PBEsol + Boltzmann transport with a constant mean free path run on hexagonal ScRuSi, r2SCAN-relaxed structure (remark: not checked against measurements) finished: transverse orbital magnetoresistance Δρ/ρ (averaged over three axes, with field times mean free path at 100 T nm) = 1.5 %, transverse orbital magnetoresistance Δρ/ρ (averaged over three axes, with field times mean free path at 1000 T nm) = 47 %, longitudinal orbital magnetoresistance Δρ/ρ (averaged over three axes, with field times mean free path at 100 T nm) = 0.80 %, longitudinal orbital magnetoresistance Δρ/ρ (averaged over three axes, with field times mean free path at 1000 T nm) = 23 %
r2SCAN+rVV10 run on wurtzite-type AlN with zinc substituted on 33.3% and tantalum on 16.7% of the cation sites, fully relaxed Al₂₄Zn₁₆Ta₈N₄₈ supercell, one special quasi-random structure finished: effective coordination number of N = 3.8, mean bond length of N = 1.940 Å
HISS + transition-state theory with a kT/h prefactor run on regular Si–Si bond near the Si(001)/Si₄O₅N₂ interface, 0.1 Å into the amorphous Si4O5N2 from interface 2, total charge 0, reaction: among the atoms of Si-Si + H2O, a step that breaks Si-Si and O-H and forms Si-H, Si-O and Si-H (remark: one path at one site in one model; a more direct path may be much lower; not checked against measurements) finished: log10 of the zero-point-corrected forward rate per second (at 125 °C) = -15.0, log10 of the zero-point-corrected forward rate per second (at 400 °C) = -3.4, log10 of the zero-point-corrected reverse rate per second (at 125 °C) = 4.8, log10 of the zero-point-corrected reverse rate per second (at 400 °C) = 8.3
one-shot HSE06 on r2SCAN+rVV10 orbitals and geometries run on M-phase (P21/c) Hf₀.₅Zr₀.₅O₂ (010) film with 6 layers of metal ions and vacuum on both sides, Hf/Zr in alternate layers, double-sided adsorption, 4 H₂O per side, cell area 27 Å² (remark: the same calculation in r2SCAN+rVV10 missed its lab check) finished: surface energy (mean of both faces, relative to the crystal and free H2O at 0 K) = -0.74 J/m², energy change from the bare film (per H2O taken up, negative if favorable) = -0.871 eV